Compound	Case	Functional	Remark	Mean static relative permittivity	Static out-of-plane permittivity	Static ε<sub>r</sub> (E ∥ a)	Static permittivity in the b direction	Static permittivity ε<sub>c</sub>
perovskite CaTiO3	(111) film clamped to the lattice of SrRuO3, space group Pc, pseudocubic axes a ≤ b ≤ c, single domain at 0 K and fixed strain	PBEsol	the same calculation in r2SCAN+rVV10 missed its lab check; the cell is polar, so this may be a frozen ferroelectric's response; r2SCAN+rVV10 overestimates undoped CaTiO3's permittivity	168	169	217	217	70.6